Calculated properties

[optB88-vdW] Co2AlSi2 in P-3m1, Zr_Al defect, 1 in 9: density of states within about 0.4 eV of the Fermi level = 0.318 states/eV per atom
[LAK] FeAl2Cd4 in C2/m: reflectance at 589 nm = 66.51 %, refractive index at 589 nm = 3.179, extinction coefficient at 589 nm = 4.529, refractive index at 193 nm = 0.428, extinction coefficient at 193 nm = 1.956
[TASK] W2MoSe2Te4 in P-6m2, W_i⁰ defect, 36-atom cell (remark: doubtful: the moment doesn't fit the electron count, so bands are partly filled on this k-mesh): net spin moment of the cell = 0.876 μB, largest spin moment on one atom = 0.275 μB
[BEEF-vdW] La2RhAgBi4 in P-4m2, V_Bi⁰ defect (site 1 of 3), 32-atom cell: density of states within about 0.4 eV of the Fermi level = 0.670 states/eV per atom
[r2SCAN] Si4C3Sn in Cm: lattice constant a = 5.810 Å, lattice constant b = 3.362 Å, lattice constant c = 11.51 Å, density = 4.004 g/cm³, mean distance to the nearest neighbour = 1.984 Å, mean distance from C to its nearest neighbour = 1.921 Å
[PBEsol] Rh6Al6Si2Ge in R-3: formation energy = -0.78 eV/atom
[PBEsol] Ca2Pt4AgGa3 in P-4m2, neutral Pt vacancy (site 1 of 3), 30-atom cell, from the pure elements: formation energy = 1.94 eV
[r2SCAN] inverse trirutile Cr2WO6 in P42/mnm, (100) surface, 6.8 Å film (remark: not the ground state): magnetic moment = 0.67 μB/atom